Calculated properties

crystal  case  method  remark  result
a-P₁₃Se₈₇  -  r2SCAN+rVV10  a learned potential made the glass  average P Born effective charge Z* 1.57 e; average Se Born effective charge Z* -0.24 e
amorphous As37Sb22Te41  -  r2SCAN with HSE06's shift  a learned potential made the glass; this method failed a lab check: Tauc gap, between like materials  calculated optical band gap Eg from the Tauc plot 0.645 eV
amorphous Nb78Ga15Ti7 oxide  -  r2SCAN+rVV10  a learned potential made the glass; the cells have voids; this method failed its lab check; its conductivities tend to be low  κAF(300 K) 0.773 W m⁻¹ K⁻¹; 300 K thermal diffusivity 0.361 mm²/s
amorphous In38Ga36Zn26 oxide  -  r2SCAN+rVV10  a learned potential made the glass  ρ 6.082 g/cm3; modulus of elasticity in tension 104.571 GPa; average cation CN 4.866; average bond distance 2.029 angstrom; formation energy per atom (E_form) -1.809 eV atom⁻¹
amorphous 49.6In₂O₃·45SnO₂·5.4Ga₂O₃  -  r2SCAN+rVV10  a learned potential made the glass  ρ 6.69 g/cm3
a-Si₅₇N₄₃ (2.510 g/cm3)  -  r2SCAN+rVV10  a learned potential made the glass  harmonic phonon specific heat at 500 K 0.929 kJ/(kg K); harmonic phonon specific heat at 600 K 0.982 kJ/(kg K)
amorphous 35.4In₂O₃-40.3SiO₂-20.8ZnO-3.5Ga₂O₃ (mol%)  -  r2SCAN  a learned potential made the glass  εs 10.764
a-As₅Se₆₃Te₃₂  -  r2SCAN+rVV10  a learned potential made the glass  harmonic phonon specific heat at 100 K 0.205 kJ/(kg K); harmonic phonon specific heat at 150 K 0.233 kJ/(kg K); harmonic phonon specific heat at 200 K 0.245 kJ/(kg K); harmonic phonon specific heat at 250 K 0.252 kJ/(kg K); harmonic phonon specific heat at 300 K 0.255 kJ/(kg K); harmonic phonon specific heat at 400 K 0.259 kJ/(kg K)
amorphous 83SiO₂-17ZnO (mol%)  -  r2SCAN+rVV10  a learned potential made the glass; the cells have voids; this method failed its lab check; its conductivities tend to be low  κAF(300 K) 0.815 W m⁻¹ K⁻¹; 300 K thermal diffusivity 0.471 mm²/s
amorphous Al77La23 oxynitride with 17% N  -  r2SCAN  a learned potential made the glass  εs 12.184
amorphous Si3N4  Se on N's site, mean over sites  HSE06  this method failed its lab check in oxides; a learned potential made the glass  (2+/1+) charge transition level above the VBM 0.15 eV; (2+/1+) charge transition level below the CBM 4.06 eV; (1+/0) charge transition level above the VBM 2.47 eV; (1+/0) charge transition level below the CBM 1.74 eV; (0/1−) charge transition level above the VBM 2.33 eV; (0/1−) charge transition level below the CBM 1.88 eV
a-Hf₀.₆₈Ba₀.₁₉Al₀.₁₃O₁.₀₄₂N₀.₄₆₈  -  r2SCAN+rVV10  a learned potential made the glass; this method failed its lab check; its conductivities tend to be low  Allen–Feldman κ at 600 K 0.727 W m⁻¹ K⁻¹